Crystal  Symmetry  Functional  Remark  Heat of formation [eV/atom]
Ru2N  P63/mmc  LDA  -  0.16
Pt₂IrZn  Cmmm  rSCAN  -  -0.27
ordered Mo₀.₅W₀.₅Au₅  C2/m  MACE-MPA-0 (machine-learned potential)  -  0.30
Cd₂GeSe₄  I4̄2m  vdW-DF-cx  doubtful: it includes the strain energy of another functional's geometry  -0.39